* Si(111), with one H on each top Si atom, band of the C-H stretch of CH2 bonded to C and N (the higher in wavenumber of 2 such; 3 modes per cell) at the reacting site after the step Si-H* + Hf(NEtMe)4 → Si-Hf(NEtMe)3* + HNEtMe, 1.2 nm² cell: DFT-PBEsol (remark: not checked against measurements; the product may have lower forms; rough, from few k-points) IR intensity per cell summed over both in-plane directions 27 km/mol
* Q³ α-cristobalite SiO$_{2}$(101) surface (4.9 SiOH nm⁻²), band of the bend of OH bonded to Si (mixed with the rock of CH3 bonded to N; the higher in wavenumber of 2 such; one mode per cell) at the reacting site before the step O-Hf(C5H5)(NMe2)2* → O-HfH(C5H5)(NMe2)* + MeN=CH2 (earlier: HfCp(NMe2)3 binds at O-H and loses NMe2 as HNMe2), 1.6 nm² cell: rev-vdW-DF2 (remark: not checked against measurements) infrared intensity per cell for polarization perpendicular to the surface 69 km/mol